| Formula | System | Method | Remark | Result |
|---|---|---|---|---|
| (0001) surface of α-quartz (SiO₂) with 9.7 geminal silanol groups per nm² | N atom (in a molecule with no bond to the surface; bonded to 2 H and 2 C; donating 2 H bonds to O) of intact adsorbed HNMe2, coverage 0.70 per nm² | HSE06 ΔSCF on r2SCAN+rVV10 geometries | its lab check passed, but had no case like this | N 1s binding energy (referenced to the vacuum level of the adsorbate-free surface, calibrated to one measured line) 406.81 eV |
| m-ZrO₂ (space group P21/c) with substitutional Al at 12.5% and Ge at 6.25% of cation sites plus charge-compensating vacancies at 3.12% of O sites | stress-free, one quasi-random Zr26Al4Ge2O62 cell | r2SCAN+rVV10 | - | CN_eff(Al) 5.0; mean bond distance of Al to its bonded neighbours 1.886 angstrom; CN_eff(Zr) 6.3; mean bond distance of Zr to its bonded neighbours 2.122 angstrom; CN_eff(Ge) 4.9; mean bond distance of Ge to its bonded neighbours 1.862 angstrom |
| NH₂/NH₃-terminated GaN(0001) (3:1 ratio, all surface Ga atoms capped) | band of the wag of NH2 bonded to Ga (mixed with the torsion of NH3 bonded to Ga; torsion of NH2 bonded to Ga; the 3rd highest in wavenumber of 3 such; 2 modes per cell), 1.0 nm² cell | r2SCAN+rVV10 | not checked against measurements; the slab has an unscreened polarization field | out-of-plane IR intensity per cell 1.0 km/mol |
| Langmuir–Hinshelwood step cyclo[C(CHCH₂)CHCH(O)CHCHCH](a) + O(a) → cyclo[C(CCH₂)CHCH(O)CHCHCH](a) + OH(a) over Mo(111) | - | harmonic transition-state theory on RPBE//rev-vdW-DF2 | - | log10 of the forward reaction rate per site in s⁻¹ at unit coverages and 200 °C 3.8; log10 of the forward reaction rate per site in s⁻¹ at unit coverages and 300 °C 5.4; log10 of the forward reaction rate per site in s⁻¹ at unit coverages and 400 °C 6.5; log10 of the site-normalized backward rate constant in s⁻¹ at unit coverages, 300 °C 9.5 |